DFT results

Task: estimate the harmonic transition-state theory on r²SCAN+rVV10//rev-vdW-DF2 result for the surface reaction MoF₆* + SiI₃* → MoF₅* + SiFI₃* on an Si-terminated (10-11) slab of hexagonal MoSi₂ (remark: the same calculation in rev-vdW-DF2 missed its lab check on barriers; the surface itself rearranges; a much lower path may exist; only an estimate, as no saddle converged; further bonds break past the saddle).
Answer: log10 of the reverse rate coefficient in s⁻¹ per surface site at 300 °C, for unit coverages of the reacting species -6.0

Task: estimate the harmonic transition-state theory on optB88-vdW//rev-vdW-DF2 result for the reaction Mo(CH2CHCH2)Cp(CO)2* → MoCp(CO)2* + CH2CHCH2* on Mo(321) (remark: the same calculation in rev-vdW-DF2 missed its lab check on barriers; DFT didn't follow the whole path).
Answer: log10 of the reverse rate coefficient in s⁻¹ per surface site at 300 °C, for unit coverages of the reacting species -3.3

Task: estimate the harmonic transition-state theory on r²SCAN+rVV10//rev-vdW-DF2 result for the loss of one O atom from adsorbed HCOOH to the Rh(111) surface, leaving CHOH* and O*, at a PF₃ precoverage of 3.0 per nm² (1.01 nm² cell) (remark: the same calculation in rev-vdW-DF2 missed its lab check on clean surfaces' barriers; an adsorbed state may be short-lived; the barrier may be too high, as the path starts above the reactants' lowest state; the slab's lower magnetic state isn't used).
Answer: log10 of the reverse rate coefficient in s⁻¹ per surface site at 300 °C, for unit coverages of the reacting species 5.1

Q: What does harmonic transition-state theory on RPBE//rev-vdW-DF2 give for the reaction SiF* → F* + Si* on Si-terminated tetragonal WSi2(112) precovered with 12.1 O per nm² (1.24 nm² cell) (remark: the surface itself rearranges; the layer rearranges into a higher form than its reference, and a lower one may exist; may include a further rebuilding of the surface)?
A: The log10 of the reverse rate coefficient in s⁻¹ per surface site at 300 °C, for unit coverages of the reacting species is 4.5.

Task: estimate the harmonic transition-state theory on RPBE//rev-vdW-DF2 result for the reaction MoCl5* → MoCl4* + Cl* on Si-terminated Mo3Si(110) precovered with 8.9 Si per nm² (1.35 nm² cell) (remark: further bonds break past the saddle).
Answer: log10 of the reverse rate coefficient in s⁻¹ per surface site at 300 °C, for unit coverages of the reacting species 5.6 and log10 of the reactive sticking coefficient at 300 °C 0.0

Task: estimate the harmonic transition-state theory on optB88-vdW//rev-vdW-DF2 result for the reaction Si3H8* → SiH3SiH2* + SiH3* on Si-terminated IrSi(011) (axes b < a < c) precovered with 2.5 CH2CHCH2 per nm² (1.57 nm² cell) (remark: the same calculation in rev-vdW-DF2 missed its lab check on clean surfaces' barriers; the layer rearranges into a higher form than its reference, and a lower one may exist; the path may rise further; only an estimate, as no saddle converged; further bonds break past the saddle).
Answer: log10 of the reverse rate coefficient in s⁻¹ per surface site at 300 °C, for unit coverages of the reacting species -18.1 and log10 of the reactive sticking coefficient at 300 °C, neglecting site blocking by the layer -9.4

Q: What does harmonic transition-state theory on rev-vdW-DF2 give for the reaction ScCp3* → ScCp2* + (Cp)* on Sc/Si-terminated ScSi(010) (axes c < a < b) (remark: this method missed its lab check on barriers; only an estimate, as no saddle converged)?
A: The log10 of the reverse rate coefficient in s⁻¹ per surface site at 300 °C, for unit coverages of the reacting species is 2.8 and the log10 of the reactive sticking coefficient at 300 °C is 0.0.

Q: What does harmonic transition-state theory on r²SCAN+rVV10//rev-vdW-DF2 give for the loss of one N atom from adsorbed N₂O to the Ir(111) surface, leaving NO* and N*, at a CO precoverage of 7.8 per nm² (1.03 nm² cell) (remark: the same calculation in rev-vdW-DF2 missed its lab check on clean surfaces' barriers; the barrier may be too high, as the path starts above the reactants' lowest state; the layer rearranges into a higher form than its reference, and a lower one may exist)?
A: The log10 of the reverse rate coefficient in s⁻¹ per surface site at 300 °C, for unit coverages of the reacting species is -0.7 and the log10 of the reactive sticking coefficient at 300 °C, neglecting site blocking by the layer is -5.5.

Q: What does harmonic transition-state theory on optB88-vdW//rev-vdW-DF2 give for the elementary step Si₂H₆* → SiH₃SiH₂* + H* on CoSi(100) (Co/Si termination, CH₂CHCH₂ precoverage 3.4 nm⁻²) (1.17 nm² cell) (remark: the same calculation in rev-vdW-DF2 missed its lab check on clean surfaces' barriers; the layer rearranges into a higher form than its reference, and a lower one may exist)?
A: The log10 of the reverse rate coefficient in s⁻¹ per surface site at 300 °C, for unit coverages of the reacting species is 12.8 and the log10 of the reactive sticking coefficient at 300 °C, neglecting site blocking by the layer is 0.0.

Q: What does harmonic transition-state theory on RPBE//rev-vdW-DF2 give for the reaction Ru(C2H5)Cp(CO)2* → Ru(CH3CH)Cp(CO)2* + H* on Ru(10-11) (remark: an adsorbate's ring lies on the surface, and has nearly left its metal; the barrier may be far too high, as the path may not begin at the reactant's lowest pose)?
A: The log10 of the reverse rate coefficient in s⁻¹ per surface site at 300 °C, for unit coverages of the reacting species is -2.6.

Task: estimate the harmonic transition-state theory on optB88-vdW//rev-vdW-DF2 result for CH₃C(CH)NH₂* → CH₂C(CH)NH₂* + H*, Al/Cu-terminated θ-CuAl₂(101) (remark: the same calculation in rev-vdW-DF2 missed its lab check on barriers; the surface itself rearranges).
Answer: log10 of the reverse rate coefficient in s⁻¹ per surface site at 300 °C, for unit coverages of the reacting species 6.4

Q: What does harmonic transition-state theory on RPBE//rev-vdW-DF2 give for the reaction SiH3Cl* → SiH3* + Cl* on Si-terminated MnP-type RhSi(011) (axes b < a < c) precovered with 8.8 Cl per nm² (1.58 nm² cell)?
A: The log10 of the reverse rate coefficient in s⁻¹ per surface site at 300 °C, for unit coverages of the reacting species is -1.2 and the log10 of the reactive sticking coefficient at 300 °C, neglecting site blocking by the layer is -29.2.

Task: estimate the harmonic transition-state theory on RPBE//rev-vdW-DF2 result for Ta(CH₃O)₄(NH₂)* → Ta(CH₃O)₄(NH)* + H* on the N-terminated ε-TaN(10-11) surface.
Answer: log10 of the reverse rate coefficient in s⁻¹ per surface site at 300 °C, for unit coverages of the reacting species -0.2

Task: estimate the harmonic transition-state theory on optB88-vdW//rev-vdW-DF2 result for the dissociation of adsorbed Si₃H₈ into adsorbed SiH₃SiHSiH₃ and H on the Br-covered, Si-terminated TaSi₂(10-12) surface (7.9 Br nm⁻²) (1.53 nm² cell) (remark: the same calculation in rev-vdW-DF2 missed its lab check on clean surfaces' barriers; the surface itself rearranges; an adsorbed state may be short-lived; the layer has a lower arrangement that the search missed; the layer rearranges into a higher form than its reference, and a lower one may exist; may include a further rebuilding of the surface; only an estimate, as no saddle converged).
Answer: log10 of the reverse rate coefficient in s⁻¹ per surface site at 300 °C, for unit coverages of the reacting species 3.0

Q: What does harmonic transition-state theory on rev-vdW-DF2 give for the surface step Si₃H₈* + F* → SiH₃SiH₂SiH₂* + HF* on the Si/Ti-terminated (131) surface of C54 TiSi₂, indexed with a < b < c (remark: this method missed its lab check on barriers; a bond is so stretched that an adsorbate may be little more than its pieces; only an estimate, as no saddle converged; further bonds break past the saddle)?
A: The log10 of the reverse rate coefficient in s⁻¹ per surface site at 300 °C, for unit coverages of the reacting species is 3.3.

Task: estimate the harmonic transition-state theory on rev-vdW-DF2 result for the decomposition of adsorbed Mo(NH₃)(PF₃)₃ to adsorbed Mo(PF₃)₃ and NH₃ over the Mo/N-terminated (001) surface of β-Mo₂N (remark: this method missed its lab check on barriers; the program warned about an electronic state).
Answer: log10 of the reverse rate coefficient in s⁻¹ per surface site at 300 °C, for unit coverages of the reacting species 8.9

Q: What does harmonic transition-state theory on RPBE//rev-vdW-DF2 give for the reaction Ni(tmeda)Cl2* + AlI3* → Ni(tmeda)Cl* + AlClI3* on Al-terminated Ni2Al3(10-11) (tmeda: tetramethylethylenediamine) (remark: an adsorbate has partly split; further bonds break past the saddle)?
A: The log10 of the reverse rate coefficient in s⁻¹ per surface site at 300 °C, for unit coverages of the reacting species is 8.0.

Q: What does harmonic transition-state theory on rev-vdW-DF2 give for the reaction Co(EtCp)* → Co(cyclo[C(CHCH3)CHCHCHCH])* + H* on Co(0001) (remark: this method missed its lab check on barriers; an adsorbate's ring lies on the surface, and has nearly left its metal; the barrier may be too low, as DFT didn't follow the whole path)?
A: The log10 of the reverse rate coefficient in s⁻¹ per surface site at 300 °C, for unit coverages of the reacting species is 6.2.

Q: What does harmonic transition-state theory on RPBE//rev-vdW-DF2 give for SiH₃N(CH₃)₂(ads) → SiH₂N(CH₃)₂(ads) + H(ads) on CoSi₂(110) with mixed Co/Si termination (remark: it probably has a faster way to split; DFT didn't follow the whole path)?
A: The log10 of the reverse rate coefficient in s⁻¹ per surface site at 300 °C, for unit coverages of the reacting species is 6.6 and the log10 of the reactive sticking coefficient at 300 °C is -8.0.

Q: What does harmonic transition-state theory on r²SCAN+rVV10//rev-vdW-DF2 give for the reaction H2O* + I* → HI* + OH* on Al-terminated NiAl(100) (remark: the same calculation in rev-vdW-DF2 missed its lab check on barriers; no saddle was found on the path)?
A: The log10 of the reverse rate coefficient in s⁻¹ per surface site at 300 °C, for unit coverages of the reacting species is 13.0.

Task: estimate the harmonic transition-state theory on r²SCAN+rVV10//rev-vdW-DF2 result for the reaction Hf(NH3)CpCl3* → Hf(NH2)CpCl3* + H* on Hf/N-terminated HfN(100) (remark: the same calculation in rev-vdW-DF2 missed its lab check on barriers; the barrier may be far too high, as the path may not begin at the reactant's lowest pose).
Answer: log10 of the reverse rate coefficient in s⁻¹ per surface site at 300 °C, for unit coverages of the reacting species -12.2

Q: What does harmonic transition-state theory on rev-vdW-DF2 give for the surface reaction CH₂CHCHC_ads → CHCHCHC_ads + H_ads on NiSi(010) terminated by both Ni and Si atoms (axis convention b < a < c) (remark: this method missed its lab check on barriers; the surface itself rearranges)?
A: The log10 of the reverse rate coefficient in s⁻¹ per surface site at 300 °C, for unit coverages of the reacting species is 5.3.

Q: What does harmonic transition-state theory on rev-vdW-DF2 give for the surface reaction Al(CH₃)₂(ads) + PtF₆(ads) → Al(CH₃)₂F(ads) + PtF₅(ads) on Pt(111) (remark: this method missed its lab check on barriers; a bond is so stretched that an adsorbate may be little more than its pieces; only an estimate, as no saddle converged; a reactant or product has no intact minimum)?
A: The log10 of the reverse rate coefficient in s⁻¹ per surface site at 300 °C, for unit coverages of the reacting species is -1.7.

Task: estimate the harmonic transition-state theory on r²SCAN+rVV10//rev-vdW-DF2 result for cleavage of AlH(CH₃)₂* into Al(CH₃)₂* + H* on a RuAl(100) slab terminated by Al and pre-covered by 6.5 CH₃ per nm² (1.07 nm² cell) (remark: the same calculation in rev-vdW-DF2 missed its lab check on clean surfaces' barriers; the layer rearranges into a higher form than its reference, and a lower one may exist; an adsorbed state may be short-lived; the barrier may be too high, as the path starts above the reactants' lowest state).
Answer: log10 of the reverse rate coefficient in s⁻¹ per surface site at 300 °C, for unit coverages of the reacting species 4.1